DFT results

r²SCAN+rVV10 predicts that Ti2Se (010)/CsCl (110) has a shortest distance across of 2.51 Å.
r²SCAN+rVV10 gives Cu (111)/PtSi (011) a work of separation of 2.79 J/m², a shortest distance across of 2.20 Å and a contact potential of -0.0669 eV.